When tetragonal Be2Co3Cu4Pd (space group #123) is calculated with r2SCAN, the ρ is 8.59 g cm⁻³, the energy above the lowest-energy combination of other phases is 124 meV atom⁻¹, the cohesive energy (E_coh) is 4.18 eV per atom and the density of states at the Fermi level is 0.54 per eV per atom.
We ran r2SCAN on orthorhombic HfSi6 (space group #71) and found that its net spin moment is 0.00 μ_B/atom.
When the (132) surface plane of orthorhombic Cd2HgTe3 (space group #44) is calculated with r2SCAN, the surface energy σ is 0.23 J/m^2.
We ran r²SCAN+rVV10 on hexagonal P2ScW (space group #194) and found that its net spin moment is 0.00 μ_B/atom.
When orthorhombic Cu3O4Sn (space group #58) is calculated with r²SCAN+rVV10, the E_form is -1.07 eV per atom.
We ran r²SCAN+U on rhombohedral Cr3NiO6 (space group #148) and found that its ρ is 5.34 g cm⁻³ and its energy above the lowest-energy combination of other phases is 30 meV atom⁻¹.
When monoclinic BiFe10O16 (space group #12) is calculated with r²SCAN+U, the ρ is 5.39 g cm⁻³ and the energy above the lowest-energy combination of other phases is 124 meV atom⁻¹.
We ran r2SCAN on orthorhombic O6WZn3 (space group #33) and found that its ρ is 7.13 g cm⁻³, its energy above the lowest-energy combination of other phases is 40 meV atom⁻¹ and its cohesive energy (E_coh) is 4.84 eV per atom.
When CrV2O6 (space group Pc) is calculated with r²SCAN+U, the modulus of elasticity in shear is 76 GPa and the Young's modulus (Y) is 199 GPa.
We ran r2SCAN on orthorhombic GeO5SiZn (space group #54) and found that its average volume per atom is 11.3 Å^3/atom.
When trigonal MnNiTe3 (space group #156) is calculated with r²SCAN+rVV10, the net spin moment is 0.02 μ_B/atom.
When the (110) surface plane of tetragonal IrMgSi2Y4 (space group #140) is calculated with r2SCAN, the surface energy σ is 1.13 J/m^2.